DFT results

compound  system  functional  remark  decadic logarithm of the uptake rate ratio r(Mo(110))/r(SiO2) at 250 °C
bare Mo(110) vs. a-SiO2 (4.1 OH/nm²)  initial uptake of MoO2Cl2 after the inhibitor (diethylamino)trimethylsilane (100 Pa; a full layer wherever it stays), precursor gas at 10 Pa  transition-state theory on rev-vdW-DF2//r2SCAN+rVV10 (no better than guessing on published processes)  this method missed its lab check on sticking probabilities; first steps on ideal surfaces, not a film's selectivity; one patch of a glass that a learned potential made; the slab has a lower form; this approach missed its lab check on selectivity; uptake on Mo(110) is rough  11.7